First-principles data

According to r²SCAN, Mg2Pt4B (Cmmm, orthorhombic) (under 6 GPa pressure) has a density of states within about 0.2 eV of the Fermi level of 0.277 states/eV per atom.